1. In3BP4 in P-4m2: r²SCAN aggregate shear-wave velocity V_S 2.938 km/s, Debye temperature from elastic constants 349.7 K
2. epsilon-Bi2O3 in Pccn, -3% biaxial strain in the (100) plane: GGA-PBEsol ε(0) 23; vs lab value: unstrained Bi2O3 (P21/c): static permittivity 18.2 (298 K, at 2 MHz)
3. Hf4IrAu in P4/mmm: PET-OMat-S (machine-learned potential) c44 82.66 GPa, polycrystalline Poisson's ratio ν (Hill average) 0.323, longitudinal wave speed c_L in a polycrystal 3.817 km/s, aggregate shear-wave velocity V_S 1.952 km/s, Debye temperature from elastic constants 240.8 K
4. Mg4Sb5As3 in P1: GGA-PBEsol reciprocal of the direction-averaged inverse hole effective mass 0.704 m0, G_H 12.68 GPa, E_Hill 34.08 GPa, max. Γ phonon freq. (computed cell) 290.4 cm^-1, MgSb2–MgAs2 mixing energy (Pna21 endmembers as reference) 7.370 meV/atom, polycrystalline Poisson's ratio ν (Hill average) 0.344